Calculated properties

According to r2SCAN meta-GGA, orthorhombic CuAu3In (space group No. 59) has an average Bader volume of Cu of 12.3 Å³, an average Bader volume of Au of 20.3 Å³ and an average Bader volume of In of 18.7 Å³.

According to r2SCAN meta-GGA, tetragonal SrLa2YFe (space group No. 123) has an average Bader volume of Sr of 28.1 Å³, an average Bader volume of La of 37.5 Å³, an average Bader volume of Y of 37.2 Å³ and an average Bader volume of Fe of 36.0 Å³.

At the r2SCAN+rVV10 level, In3PS3 (space group Pmn21) shows an average Bader volume of In of 19.8 Å³, an average Bader volume of P of 28.7 Å³ and an average Bader volume of S of 31.9 Å³.

At the r2SCAN meta-GGA level, Ca2GaTaO6 (space group P21/c) shows an average Bader volume of Ca of 11.3 Å³, an average Bader volume of Ga of 6.8 Å³, an average Bader volume of Ta of 8.8 Å³ and an average Bader volume of O of 12.7 Å³.

According to r2SCAN meta-GGA, orthorhombic La3Mg3Ga8 (space group No. 71) has an average Bader volume of La of 23.9 Å³, an average Bader volume of Mg of 10.5 Å³ and an average Bader volume of Ga of 24.6 Å³.

At the r2SCAN meta-GGA level, Ti2VSi2 (space group P4/mbm) shows an average Bader volume of Ti of 10.5 Å³, an average Bader volume of V of 13.5 Å³ and an average Bader volume of Si of 18.9 Å³.

At the r2SCAN meta-GGA level, monoclinic CaAu6 (space group No. 15) shows an average Bader volume of Ca of 13.2 Å³ and an average Bader volume of Au of 20.5 Å³.

According to r2SCAN meta-GGA, Cs2B4O5(OH)4·H2O (space group P-1) has an average Bader volume of Cs of 35.2 Å³, an average Bader volume of H of 1.9 Å³, an average Bader volume of B of 1.4 Å³ and an average Bader volume of O of 16.8 Å³.

According to r2SCAN meta-GGA, hexagonal TbPt2Sn (space group No. 194) has an average Bader volume of Tb of 15.8 Å³, an average Bader volume of Pt of 23.0 Å³ and an average Bader volume of Sn of 19.1 Å³.

According to r2SCAN+rVV10, monoclinic Al2(SO4)(OH)3Cl·6H2O (space group No. 15) has an average Bader volume of Al of 3.2 Å³, an average Bader volume of H of 1.7 Å³, an average Bader volume of S of 3.6 Å³, an average Bader volume of Cl of 31.7 Å³ and an average Bader volume of O of 16.3 Å³.

At the r2SCAN meta-GGA level, orthorhombic CePtSn (space group No. 62) shows an average Bader volume of Ce of 21.0 Å³, an average Bader volume of Pt of 26.9 Å³ and an average Bader volume of Sn of 22.2 Å³.

At the r2SCAN meta-GGA level, MoCo2Ru (space group P4/mmm) shows an average Bader volume of Mo of 12.9 Å³, an average Bader volume of Co of 11.1 Å³ and an average Bader volume of Ru of 14.9 Å³.

According to r2SCAN meta-GGA, Pd2ZrAl (space group R-3m) has an average Bader volume of Pd of 21.7 Å³, an average Bader volume of Zr of 13.1 Å³ and an average Bader volume of Al of 10.0 Å³.

According to r2SCAN meta-GGA, Ba2Au7Ga12 (space group P-3) has an average Bader volume of Ba of 25.2 Å³, an average Bader volume of Au of 25.3 Å³ and an average Bader volume of Ga of 16.4 Å³.

According to r2SCAN meta-GGA, tetragonal Zr6RuPt (space group No. 139) has an average Bader volume of Zr of 19.1 Å³, an average Bader volume of Ru of 23.4 Å³ and an average Bader volume of Pt of 25.2 Å³.

According to r2SCAN meta-GGA, orthorhombic VW2Ir3 (space group No. 47) has an average Bader volume of V of 9.3 Å³, an average Bader volume of W of 13.1 Å³ and an average Bader volume of Ir of 17.2 Å³.